{"compound": "Zn7S3Se2Te2", "space_group": "Imm2", "method": "Stillinger-Weber (force field)", "remark": "without LO-TO splitting", "ω_max(Γ) [cm-1]": 449}